Simulation summary

## AgZr4N2 (space group Cmcm)
r2SCAN results
plasma frequency ωp: 2.90 eV
vF,rms: 3.91 ×10⁵ m/s
ρ0 × λ: 23.5 ×10⁻¹⁶ Ω m²
smallest principal plasma frequency: 2.41 eV
max. plasma freq.: 3.50 eV
resistivity scaling figure of merit ρλ for the best axis: 16.8 ×10⁻¹⁶ Ω m²

## Ti4AlAsN2 (space group P-6m2)
r2SCAN results
plasma frequency ωp: 2.90 eV
vF,rms: 2.99 ×10⁵ m/s
ρ0 × λ: 19.9 ×10⁻¹⁶ Ω m²
smallest principal plasma frequency: 2.60 eV
max. plasma freq.: 3.04 eV
resistivity scaling figure of merit ρλ for the best axis: 17.9 ×10⁻¹⁶ Ω m²

## Sn2EuI6 (space group R-3m)
r2SCAN+rVV10 results
formation energy relative to the convex hull: 6 meV atom⁻¹
energy of cohesion: 2.97 eV/atom
mass per unit volume: 5.10 g/cm³
DFT+SOC formation energy: -0.940 eV/atom

## Sr2Ag5In5 (space group Pmmm)
r2SCAN results
λ at the reflectance dip: 690 nm
dip reflectivity R_dip: 61 %